Calculated properties

- Ba6Fe8S15 in I4/m: r2SCAN meta-GGA highest phonon frequency ω_max 404 cm-1, highest LO phonon frequency at Γ 404 cm-1, arithmetic mean of the phonon frequencies 181 cm-1, equivalent Debye temperature for the first phonon frequency moment 347 K, width of the largest phonon bandgap 31 cm-1, zero-point vibrational energy 33.6 meV/atom
- Cr3La2O12 in Fddd: r2SCAN meta-GGA highest phonon frequency ω_max 1029 cm-1, highest LO phonon frequency at Γ 1029 cm-1, arithmetic mean of the phonon frequencies 393 cm-1, equivalent Debye temperature for the first phonon frequency moment 753 K, width of the largest phonon bandgap 339 cm-1, zero-point vibrational energy 73.0 meV/atom
- Sr4TeS3 in R-3m: r2SCAN+rVV10 highest phonon frequency ω_max 275 cm-1, highest LO phonon frequency at Γ 275 cm-1, arithmetic mean of the phonon frequencies 145 cm-1, equivalent Debye temperature for the first phonon frequency moment 277 K, width of the largest phonon bandgap 0 cm-1, zero-point vibrational energy 26.9 meV/atom
- Cl4SSm2 in C2/c: r2SCAN meta-GGA highest phonon frequency ω_max 328 cm-1, highest LO phonon frequency at Γ 328 cm-1, arithmetic mean of the phonon frequencies 160 cm-1, equivalent Debye temperature for the first phonon frequency moment 308 K, width of the largest phonon bandgap 9 cm-1, zero-point vibrational energy 29.8 meV/atom
- γ-CuTi-type AgZr: r2SCAN meta-GGA highest phonon frequency ω_max 218 cm-1, arithmetic mean of the phonon frequencies 134 cm-1, equivalent Debye temperature for the first phonon frequency moment 256 K, width of the largest phonon bandgap 0 cm-1, zero-point vibrational energy 24.9 meV/atom, specific heat at constant volume at 298 K 0.241 J/g·K
- 12R-Cs2F6FeNa: r2SCAN+U highest phonon frequency ω_max 519 cm-1, highest LO phonon frequency at Γ 517 cm-1, arithmetic mean of the phonon frequencies 213 cm-1, equivalent Debye temperature for the first phonon frequency moment 409 K, width of the largest phonon bandgap 44 cm-1, zero-point vibrational energy 39.7 meV/atom
- In2MgO6Sn in R3: r2SCAN meta-GGA highest phonon frequency ω_max 659 cm-1, highest LO phonon frequency at Γ 659 cm-1, arithmetic mean of the phonon frequencies 353 cm-1, equivalent Debye temperature for the first phonon frequency moment 678 K, width of the largest phonon bandgap 24 cm-1, zero-point vibrational energy 65.7 meV/atom
- LaCrO4(OH) in P21/c: r2SCAN meta-GGA highest phonon frequency ω_max 3719 cm-1, arithmetic mean of the phonon frequencies 532 cm-1, equivalent Debye temperature for the first phonon frequency moment 1021 K, width of the largest phonon bandgap 2678 cm-1, zero-point vibrational energy 99.0 meV/atom, specific heat at constant volume at 298 K 0.513 J/g·K
- Ba2ZnBiAs in P21/m: r2SCAN+rVV10 highest phonon frequency ω_max 265 cm-1, highest LO phonon frequency at Γ 265 cm-1, arithmetic mean of the phonon frequencies 98 cm-1, equivalent Debye temperature for the first phonon frequency moment 188 K, width of the largest phonon bandgap 85 cm-1, zero-point vibrational energy 18.3 meV/atom
- λ-Fe2W: r2SCAN meta-GGA highest phonon frequency ω_max 434 cm-1, arithmetic mean of the phonon frequencies 207 cm-1, equivalent Debye temperature for the first phonon frequency moment 397 K, width of the largest phonon bandgap 8 cm-1, zero-point vibrational energy 38.5 meV/atom, specific heat at constant volume at 298 K 0.230 J/g·K
- calcium hafnium sulfide (CaHfS3) in Pnma: r2SCAN meta-GGA highest phonon frequency ω_max 416 cm-1, arithmetic mean of the phonon frequencies 194 cm-1, equivalent Debye temperature for the first phonon frequency moment 371 K, width of the largest phonon bandgap 60 cm-1, zero-point vibrational energy 36.0 meV/atom, specific heat at constant volume at 298 K 0.364 J/g·K
- O5SiZn2 in Imm2: r2SCAN meta-GGA highest phonon frequency ω_max 1107 cm-1, highest LO phonon frequency at Γ 1107 cm-1, arithmetic mean of the phonon frequencies 424 cm-1, equivalent Debye temperature for the first phonon frequency moment 813 K, width of the largest phonon bandgap 159 cm-1, zero-point vibrational energy 78.8 meV/atom